Calculated properties

According to DFT (r2SCAN), gold replacing aluminum (Au_Al) in aluminium nitride has a distance from the Au atom to its nearest neighbour, N (charge -1) of 2.17 Å, a displacement of the Au atom from the lattice site (charge -1) of 0.08 Å, a distance from the Au atom to its nearest neighbour, N (charge -2) of 2.21 Å and a displacement of the Au atom from the lattice site (charge -2) of 0.22 Å.
At the DFT (r2SCAN) level, gold replacing silicon (Au_Si) in alpha-trisilicon tetranitride (6c site, 4-fold coordinated by nitrogen, average site–N distance 1.74 Å) (remark: this charge state isn't settled) shows a distance from the Au atom to its nearest neighbour, N (charge +1) of 1.90 Å, a displacement of the Au atom from the lattice site (charge +1) of 0.35 Å, a distance from the Au atom to its nearest neighbour, N (charge -1) of 1.98 Å and a displacement of the Au atom from the lattice site (charge -1) of 0.41 Å.
At the DD-RSH-CAM level, Au on Al's site in InAl7N8 (Cm) (an ordered alloy, on the 4b site with 4 N neighbours at a mean 1.90 Å) shows a distance from the Au atom to its nearest neighbour, N (charge +2) of 2.00 Å, a displacement of the Au atom from the lattice site (charge +2) of 0.07 Å, a distance from the Au atom to its nearest neighbour, N (charge +1) of 2.13 Å, a displacement of the Au atom from the lattice site (charge +1) of 0.06 Å, a distance from the Au atom to its nearest neighbour, N (charge 0) of 2.08 Å and a displacement of the Au atom from the lattice site (charge 0) of 0.25 Å.